Calculated properties

Calculations on the reaction 1/2 H2(g) → H(surface) on H-covered bixbyite In2O3(111) (13.5 H/nm², initially bare) (simulation cell with a 1.78 nm² cross-section parallel to the surface) with r2SCAN+rVV10 (remark: not checked against measurements; a rebuilt layer, which a real surface needn't reach; electrons probably enter the slab's conduction band, so it's sensitive to the cell and method) yield an average reaction energy from zero to this coverage of -0.14 eV and a mean reaction energy between 10.1 nm⁻² and this coverage of 0.13 eV. Calculations on Ag(111) slab, initially bare, with Cl surface coverage of 10.4 atoms per square nanometre (simulation cell with a 0.86 nm² cross-section parallel to the surface) with RPBE//r2SCAN+rVV10 (remark: a rebuilt layer, which a real surface needn't reach; r2SCAN+rVV10 missed its lab check on level shifts) yield a vacuum level relative to the Fermi level of 5.43 eV and a change in work function from the unmodified surface of 1.17 eV. With HSE06 on r2SCAN geometries, we obtain for an In atom (bonded to 6 O; 3.76 Å from the defect) (the higher in coupling of 2 such) at an O vacancy holding one H (charge +1; as H on metal; the missing O was bonded to 1 In and 3 Zn; nearest metals Zn at 1.9 Å, Zn at 2.3 Å, In at 2.6 Å, Zn at 2.9 Å and Ga at 3.2 Å) in a-InGaZnO4 obtained at a quenching rate of 270 K ps⁻¹ (remark: such values missed their lab check, which had only other elements; a learned potential made the glass; includes a lasting rearrangement of the glass) a quadrupole coupling constant C_Q of ¹¹⁵In of -104 MHz. Calculations on the reaction H2O(g) → OH* + H* (dissociative adsorption) at the two atoms of one dimer (bare Ge and bare Ge) on otherwise H-covered Ge(001)-2×1 (2.56 nm² cell) with r2SCAN+rVV10 yield a length of the newly formed O-Ge bond in the product of 1.80 angstrom and a length of the newly formed H-Ge bond in the product of 1.54 angstrom. With CCSD(T)//ωB97X-D3(BJ), we obtain for dissociative electron ionisation of an isolated RuI4 molecule into RuI3⁺, atomic iodine and 2 outgoing electrons (remark: not checked against measurements; includes a large, rough spin-orbit shift; a ground state's spin is unsure) a thermodynamic threshold energy at 0 K of 10.14 eV. Calculations on O adatom on Rh(211) precovered with 15.0 O atoms per nm² (1.07 nm² of surface per periodic cell) with rev-vdW-DF2 (remark: the search may have missed a lower arrangement of the layer) yield a d(O_ads–Rh_surf), shortest of 1.97 angstrom. Calculations on CHF2CHF2 → CHF2CF2 + H (gas phase) (parent molecule: 1,1,2,2-tetrafluoroethane) with r2SCAN-D4//ωB97X-D3(BJ) (remark: not checked against measurements) yield a ΔE_diss(0 K) of 4.13 eV. Calculations on cesium graphite in #191 (r²SCAN geometry) with LAK + Boltzmann transport with a constant mean free path (remark: the same calculation in r2SCAN missed its lab check; so anisotropic that a polycrystal's value can lie far from the mean) yield an apparent carrier concentration from the magnitude of the mean Hall coefficient at 295 K of 1.31 ×10²² cm⁻³ and a μH/λ at 295 K (mean free path λ in nm) of 2.11 cm2/V·s. Calculations on a C atom (in CH3; bonded to 3 H, and to Si of the surface; one of 3 alike) of reacted AlMe3 (split into Al (on N) and 3 × CH3 (on Si)) on bare β-Si3N4(0001) (coverage 0.67 per nm²) with r2SCAN+rVV10 (remark: the surface is metastable, as it has a lower form; other products may be lower) yield a bonded C–H distance of 1.09 angstrom, an adsorbate–surface C–Si bond length of 1.87 angstrom and a height z (z = 0 at the top heavy atom of the adsorbate-free surface) of 1.4 angstrom. Calculations on an isolated neutral Na–Mg atom pair (lowest state identified, atoms colliding head-on, vs. initial relative kinetic energy) with scalar-relativistic LDA (remark: not checked against measurements) yield a distance of closest approach at 1000 eV of 0.3357 angstrom and a distance of closest approach at 3000 eV of 0.2034 angstrom. Calculations on the reaction ZrBr* + 3 F* → Zr vacancy + ZrF3Br(g) at a top Zr atom (originally bonded to 6 F) on β-phase ZrF4(100) (simulation cell with a 1.54 nm² cross-section parallel to the surface) with r2SCAN+rVV10 (remark: not checked against measurements) yield an E_des of the etch product of 3.39 eV. Calculations on an extra Ru atom in amorphous Si3N4 (charge -1, mean over cells' lowest sites) with r2SCAN (remark: this method missed its lab check; a learned potential made the glass; the guest binds to a flaw of the glass in some cells) yield a d_min(Ru–X), X = any neighbouring atom of 2.12 angstrom.